First-principles data

1. hydroxylated (101) surface of α-cristobalite SiO$_2$, 4.9 OH nm⁻², all single silanols, reaction O-SiMe3* + O3 → O-SiMe2(OOOMe)* (oxidant's insertion; following O-H* + SiMe3(NMe2) → O-SiMe3* + HNMe2; the grafted Si is bonded to one O of the surface), 1.63 nm² surface cell: r2SCAN+rVV10 (remark: not checked against measurements) precursor-state adsorption energy before reaction (negative = bound) -0.36 eV, reaction energy relative to the separated reactants -3.14 eV, best-site reaction energy, separated reactants to product (best of the sites found) -3.25 eV
2. Cl-terminated Ge(111) with one Cl per top-layer Ge atom, etch step (*Ge)3GeCl + Cl2(g) → (*Ge)2GeCl2 + *GeCl (Cl2 breaking the Ge-Ge back bond), 1.25 nm² surface cell: rev-vdW-DF2//r2SCAN+rVV10 (remark: not checked against measurements) adsorption energy of the unreacted molecule (negative = exothermic) -0.15 eV